Calculated properties

| Formula | Space group | Method | Remark | Highest optical phonon frequency at Γ [1/cm] |
|---|---|---|---|---|
| cubic Ge3P4 | P-43m | DFT (r2SCAN) | without LO-TO splitting | 371 |